Y5SbS4 [Immm] by r2SCAN -> ρλ product along the least favorable axis 22.3 ×10⁻¹⁶ Ω m²
monoclinic Pt4Ru2Ni3 [C2/m] by r2SCAN -> ρλ product along the least favorable axis 14.6 ×10⁻¹⁶ Ω m², spin polarization of the current 2 %
tetragonal CuRh3Sr2As4 [P-4m2] by r2SCAN -> ρλ product along the least favorable axis 30.0 ×10⁻¹⁶ Ω m²
Ba4SrAu5 [P4/mmm] by r2SCAN -> ρλ product along the least favorable axis 17.4 ×10⁻¹⁶ Ω m²
monoclinic Bi4Ca2Ba3 [C2/m] by r2SCAN+rVV10 -> ρλ product along the least favorable axis 522 ×10⁻¹⁶ Ω m²
tetragonal In2AuZr3 [P4/mmm] by r2SCAN -> ρλ product along the least favorable axis 19.5 ×10⁻¹⁶ Ω m²
orthorhombic AuNiMn [Cmcm] by r2SCAN -> ρλ product along the least favorable axis 17.3 ×10⁻¹⁶ Ω m²
Zr2Mo4Ga3C3 [C2/c] by r2SCAN -> ρλ product along the least favorable axis 39.4 ×10⁻¹⁶ Ω m²
CuAg4S2 [R-3m] by r2SCAN -> ρλ product along the least favorable axis 23.5 ×10⁻¹⁶ Ω m²
monoclinic BiPd8Te2 [Cm] by r2SCAN -> ρλ product along the least favorable axis 25.0 ×10⁻¹⁶ Ω m²
YMg14Ga [P-6m2] by r2SCAN -> ρλ product along the least favorable axis 30.0 ×10⁻¹⁶ Ω m²
hexagonal GaPdMg [P-6m2] by r2SCAN -> ρλ product along the least favorable axis 19.3 ×10⁻¹⁶ Ω m²
monoclinic Sc5Se8 [C2/m] by r2SCAN+rVV10 -> ρλ product along the least favorable axis 64.5 ×10⁻¹⁶ Ω m²
monoclinic AuPd6Sb2 [C2/m] by r2SCAN -> ρλ product along the least favorable axis 21.0 ×10⁻¹⁶ Ω m²
tetragonal BiInPd2 [P4/mmm] by r2SCAN -> ρλ product along the least favorable axis 12.5 ×10⁻¹⁶ Ω m²
tetragonal Nb4N5 [I4/m] by r2SCAN -> ρλ product along the least favorable axis 35.0 ×10⁻¹⁶ Ω m²
orthorhombic Al2Ga5Zn2 [Ima2] by r2SCAN -> ρλ product along the least favorable axis 14.9 ×10⁻¹⁶ Ω m²
monoclinic Au2La6PN [P21/c] by r2SCAN+rVV10 -> ρλ product along the least favorable axis 39.3 ×10⁻¹⁶ Ω m²
Pd5Pt2Ga3 [C2/m] by r2SCAN -> ρλ product along the least favorable axis 32.8 ×10⁻¹⁶ Ω m²
orthorhombic InNi2Gd2 [Cmmm] by r2SCAN -> ρλ product along the least favorable axis 28.9 ×10⁻¹⁶ Ω m²
monoclinic AlPdCa2O6 [P21/c] by r2SCAN -> ρλ product along the least favorable axis 31.4 ×10⁻¹⁶ Ω m²
SrAgGaAl2 [Imm2] by r2SCAN -> ρλ product along the least favorable axis 16.4 ×10⁻¹⁶ Ω m²
Ni2PdZn8 [C2/m] by r2SCAN -> ρλ product along the least favorable axis 14.9 ×10⁻¹⁶ Ω m²
orthorhombic Pr3Li4Ge4 [Immm] by r2SCAN -> ρλ product along the least favorable axis 55.7 ×10⁻¹⁶ Ω m²